First-principles data

1. ZnB2S4 (P21): DFT (r2SCAN) total magnetic moment per atom 0.00 Bohr magnetons per atom